Calculated properties

Compound & Space group & Functional & Remark & Mean distance from the Pb site to its 3 nearest neighbours [Å] \\
\hline
PbO (lead oxide) & #31 & r2SCAN+rVV10 & doubtful: two programs disagree under rev-vdW-DF2 & 2.328 \\